Within PBEsol, the step along [001] on the (110) surface of MoSi2 (C11b structure, unreconstructed, one layer high, from the vicinal (310) surface with terraces 4.5 Å wide, for the Mo atom with 6 neighbours within 3.13 Å) is found to have an outward displacement from the bulk position normal to the vicinal surface of -0.14 Å, a mean bond-length relaxation (d − d_bulk)/d_bulk of -3.1 % and a centre of the occupied d band (ε_d − E_F) of -2.14 eV.